Q: What does PBEsol ΔSCF on r2SCAN+rVV10 geometries give for a P atom (bonded to 3 Cl, and to Ti of the surface) of intact adsorbed PCl3 on bare C54-phase TiSi2(001) (coverage 0.64 per nm²) (remark: its lab check passed, but had no case like this; the thin slab distorts; the surface is metastable, as it has a lower form; at best metastable, as a reacted form is lower)?
A: The binding energy of the P 2p3/2 photoemission line (zero at the Fermi level, calibrated using one measured line) is 131.88 eV.